First-principles data

* monoclinic Ag₂Se₈Sn₃ (C2/m): HSE06 theoretical VBM–CBM gap 0.00 eV
* CaSn3Cl8 (R-3m): HSE06 theoretical VBM–CBM gap 3.38 eV
* monoclinic Ge₆Ni₄Y₁₁ (C2/m): r2SCAN theoretical VBM–CBM gap 0.00 eV
* MgZr6Bi2 (P-62m): r2SCAN theoretical VBM–CBM gap 0.00 eV
* monoclinic B₂F₁₀HNd (P2₁/m): r2SCAN (remark: 4f levels left out) theoretical VBM–CBM gap 8.60 eV
* trigonal SSn (P3m1): HSE06 theoretical VBM–CBM gap 0.67 eV; vs experiment: SSn (Pnma): band gap 1.1 eV
* monoclinic Ba₂LaO₆Ta (P2₁/c): HSE06 theoretical VBM–CBM gap 5.11 eV
* monoclinic F₈Pb₂Ru (C2/m): HSE06 theoretical VBM–CBM gap 2.56 eV